DFT results

We ran rev-vdW-DF2//r²SCAN+rVV10 on the etch step (*Ge)2(*GeCl)GeCl + HF(g) → (*Ge)2GeClF + *GeHCl (HF breaking the Ge-Ge dimer bond) on (100) germanium with a 2×1 dimer reconstruction and every dimer atom singly Cl-terminated (1.28 nm² surface cell) (remark: not checked against measurements) and found that its reactant adsorption energy (negative if bound) is -0.27 eV.
When the ligand transfer F* + Hacac → acac* + HF, which hands acac to a top Si atom (originally bonded to 3 N and 1 F) on β-Si3N4(0001) with 6.0 F and 6.0 NH per nm² (1.50 nm² cell) is calculated with r²SCAN+rVV10 (remark: not checked against measurements), the adsorption energy before reaction (negative if bound) is -0.56 eV, the overall reaction energy, separated reactants to separated products is 0.61 eV, the energy of the adsorbed products relative to the separated reactants, before desorption is 0.30 eV and the E_des of the gaseous product is 0.31 eV.